Simulation summary

intermetallic Ba2Zn3In4Sn in P-4m2, neutral indium vacancy defect (site 1 of 3), 30-atom supercell, elemental reference states
functional: r2SCAN
formation energy E_f: 1.36 eV

Hf3Zr2SSe9 in P3m1, neutral zirconium-on-hafnium antisite defect (site 1 of 3), 45-atom supercell, elemental reference states
functional: HSE06+D3(BJ)
remark: doubtful: it includes the strain energy of another functional's geometry
formation energy E_f: -0.02 eV

intermetallic BaMg2LaCo in P4/mmm, neutral magnesium vacancy defect, 30-atom supercell, elemental reference states
functional: r2SCAN+SOC
remark: doubtful: it includes the strain energy of another functional's geometry
formation energy E_f: 1.35 eV

CrPt3 in I4/mmm, neutral Cr vacancy, 32-atom cell, Cr-rich
functional: PBEsol
formation energy E_f: 2.13 eV

intermetallic W3MoCu2Al10 in P4/mmm, neutral carbon interstitial, 32-atom supercell, elemental reference states
functional: HSE06
remark: doubtful: it includes the strain energy of another functional's geometry
formation energy E_f: 1.34 eV

Sn2BiSb3Te8 in Cm, neutral Te vacancy (site 5 of 8), 42-atom cell, from the pure elements
functional: SCAN+rVV10
formation energy E_f: 1.55 eV

intermetallic MoPt9Cu2 in P4/mmm, neutral platinum-on-copper antisite defect, 48-atom supercell, elemental reference states
functional: r2SCAN
formation energy E_f: 0.63 eV

NaAlPO4F in C2/c, neutral O interstitial, 48-atom cell, from the pure elements
functional: HSE06
formation energy E_f: 2.48 eV

intermetallic PtPd6Ag in P4/mmm, neutral palladium vacancy defect (next to 2 Ag, 8 Pd and 2 Pt), 32-atom supercell, elemental reference states
functional: r2SCAN
formation energy E_f: 1.22 eV

scandium hafnium nitride ScHf5N5 in P-1, neutral hafnium vacancy defect (site 3 of 3), 33-atom supercell, elemental reference states
functional: optB88-vdW
remark: doubtful: it includes the strain energy of another functional's geometry
formation energy E_f: 3.24 eV

intermetallic Pd6AgBi in P4/mmm, neutral bismuth vacancy defect, 32-atom supercell, elemental reference states
functional: r2SCAN
formation energy E_f: 2.88 eV

strontium indium oxide Sr9In3O2 in P-3m1, neutral indium-on-strontium antisite defect (12-fold site), 28-atom supercell, elemental reference states
functional: PBEsol
formation energy E_f: 0.74 eV

Sc2Ga2GeO8 in C2/m, neutral O vacancy (next to 3 Ga and 1 Sc), 26-atom cell, from the pure elements
functional: MACE-MPA-0 (machine-learned potential)
formation energy E_f: 5.09 eV

barium germanide BaGe3 in I4/mmm, neutral carbon interstitial, 32-atom supercell, elemental reference states
functional: PBEsol
formation energy E_f: 2.30 eV

indium gallium aluminum antimonide InGa4AlSb6 in P2, neutral antimony vacancy defect (next to 4 Ga), 24-atom supercell, elemental reference states
functional: HSE06
remark: doubtful: it includes the strain energy of another functional's geometry
formation energy E_f: 3.21 eV

Pb3SnSeTe3 in Pmm2, neutral tellurium self-interstitial, 32-atom supercell, elemental reference states
functional: BLYP
remark: doubtful: it includes the strain energy of another functional's geometry
formation energy E_f: 2.47 eV

intermetallic CrNi14Cu in P4/mmm, neutral nickel vacancy defect (site 2 of 5), 32-atom supercell, elemental reference states
functional: PBEsol
formation energy E_f: 1.49 eV

Ga3Al5P7As in R3m, neutral phosphorus vacancy defect (site 3 of 7), 48-atom supercell, elemental reference states
functional: r2SCAN+D4
remark: doubtful: it includes the strain energy of another functional's geometry
formation energy E_f: 4.14 eV

V2W2CN3 in Fmm2, neutral N vacancy (next to 4 V and 2 W), 24-atom cell, from the pure elements
functional: PBEsol
formation energy E_f: 3.80 eV

PbRu2ZrO6 in R3, neutral Pb vacancy, 40-atom cell, from the pure elements
functional: PBEsol
remark: doubtful
formation energy E_f: 0.72 eV

Cd2STe in R3m, neutral Cu interstitial, 48-atom cell, from the pure elements
functional: SevenNet-l3i5 (machine-learned potential)
formation energy E_f: 0.94 eV

strontium platinum zinc antimonide SrPt4ZnSb in P-1, neutral zinc vacancy defect, 42-atom supercell, elemental reference states
functional: r2SCAN
formation energy E_f: 1.37 eV

Y8As3PS4 in R-3m, neutral arsenic-on-sulfur antisite defect (site 2 of 2), 32-atom supercell, elemental reference states
functional: HSE06
remark: doubtful: it includes the strain energy of another functional's geometry
formation energy E_f: 0.70 eV

GaAl6PAs6 in R3m, neutral aluminum vacancy defect (site 3 of 6), 42-atom supercell, elemental reference states
functional: OFR2
remark: doubtful: it includes the strain energy of another functional's geometry
formation energy E_f: 4.28 eV

ordered Sn0.0625Si0.4375Ge0.5 in P-42m, neutral silicon vacancy defect (site 3 of 4), 32-atom supercell, elemental reference states
functional: HSE06
remark: doubtful: it includes the strain energy of another functional's geometry
formation energy E_f: 3.00 eV

YGa2Sb in P4/mmm, neutral Y-on-Sb antisite, 32-atom cell, from the pure elements
functional: LDA
remark: doubtful: it includes the strain energy of another functional's geometry
formation energy E_f: 0.33 eV

In2Ga4BP7 in Cm, neutral phosphorus vacancy defect (site 5 of 7), 28-atom supercell, elemental reference states
functional: PBEsol
remark: doubtful: it relaxed to a cell whose proportions differ from the given one's by over 8%
formation energy E_f: 1.73 eV

TiPdGe in P-6m2, neutral Ti-on-Pd antisite, 36-atom cell, from the pure elements
functional: WC
remark: doubtful: it includes the strain energy of another functional's geometry
formation energy E_f: 1.15 eV

intermetallic Mo2Ir5Pt in Amm2, neutral molybdenum vacancy defect (site 1 of 2), 32-atom supercell, elemental reference states
functional: PBEsol
formation energy E_f: 2.21 eV

intermetallic AuCuSn2 in P-3m1, neutral copper vacancy defect (next to 1 Au, 1 Cu and 6 Sn), 36-atom supercell, elemental reference states
functional: r2SCAN+D3(BJ)-ATM
formation energy E_f: 0.35 eV

ordered RuGe0.125Si0.875 in P4/mmm, neutral germanium-on-silicon antisite defect (site 1 of 5), 32-atom supercell, elemental reference states
functional: PBEsol
formation energy E_f: 0.94 eV

Sc12FeAl3 in P4/mmm, neutral Fe-on-Al antisite (site 2 of 2), 32-atom cell, from the pure elements
functional: PBEsol
formation energy E_f: 1.86 eV